Simulation summary

GFN1-xTB (tight binding) predicts that Bi4TeSeS (R-3m, rhombohedral) (2/2 superlattice) (remark: doubtful: it relaxed to a cell whose proportions differ from the given one's by over 8%) has a volume of 27.7 Å³ per atom.
DFT (LDA) predicts that ZnPdPtSc (I-4m2, tetragonal) (remark: doubtful: it includes the strain energy of another functional's geometry) has a formation energy of -0.90 eV per atom.
DFT-PBEsol gives GaNi4Sr2Ge (Pmm2, orthorhombic) (1/1 superlattice) a formation energy of -0.39 eV per atom.
DFT-PBEsol gives HfRh2AsP (P-3m1) (2 + 2 superlattice) a formation energy of -0.83 eV per atom.